According to HSE06 on r2SCAN geometries, an O atom (bonded to 3 Ga; 2.73 Å from the defect) at an O vacancy holding two H (charge +2; as one H on metal and a hydroxyl; the missing O was bonded to 1 In and 2 Ga; nearest metals Ga at 1.7 Å, In at 2.2 Å, Ga at 2.5 Å, Zn at 3.0 Å and Ga at 3.5 Å) in amorphous InGaZnO4 of low density (5.53 g/cm³) (remark: such values missed their lab check; a learned potential made the glass) has a ¹⁷O quadrupole coupling constant (C_Q) of 5.08 MHz.